GdTl₉Se₂Te₄ (space group I4/m, tetragonal)
functional: PBE+U
volume: 34.1 Å³/atom

chalcopyrite CdGeAs2 (space group I-42d), +0.75% biaxial strain in the (001) plane
functional: HSE06
calculated band gap: 0.18 eV
measured: unstrained CdGeAs2 (I-42d): band gap = 0.53 eV (0 K)